Calculated properties

Q: What does r2SCAN with HSE06's shift give for amorphous Ge–Si–Te (28 at.% Ge, 8 at.% Si and 64 at.% Te) (remark: a learned potential made the glass; this method failed a lab check: Tauc gap, between like materials)?
A: The theoretical Tauc bandgap E$_{g}$ is 0.607 eV.